Calculated properties

DD-PBE0 predicts that self-trapped holes (a peroxide at charge +2) in amorphous Ga-Zn oxide (Ga:Zn = 1:5) (remark: a learned potential made the glass; not checked against measurements, and a related check on crystals missed) has a SD of ε(+2/0) over sites at the valence band top of 0.21 eV and a site-to-site spread (1σ) in the +2/0 transition level above E_v for sites at the top of the valence band of 0.22 eV.